Calculated properties

Formula, Symmetry, System, Method, CQ(²⁵Mg) [MHz], Spin density integrated over the atom's Voronoi cell [electrons]
MgO, Fm-3m, "Al on Mg's site next to N on O's site, charge +1, spin 1/2, about C2v symmetry, nucleus: Mg with 5 O at 2.05 to 2.13 Å and 1 N at 2.16 Å, 2.16 Å from the atom with the most spin, mean of 4 alike", r²SCAN on HSE06 geometries, 1.64, 0.014